Calculated properties

At the r²SCAN level, an O atom (neighbours Ga at 1.84 Å (which has 4 O), In at 2.09 Å (5 O), In at 2.13 Å (4 O); 2.38 Å from the defect) at an O vacancy (charge +1; the missing O was bonded to 2 In, 1 Ga and 1 Zn; nearest metals In at 1.8 Å, In at 2.1 Å, Ga at 2.1 Å, Zn at 2.7 Å and In at 3.1 Å) in am-InGaZnO4 (remark: a learned potential made the glass) shows a net s spin on the atom (in its PAW sphere) of 0.008 electrons and a net p spin on the atom (in its PAW sphere) of 0.077 electrons.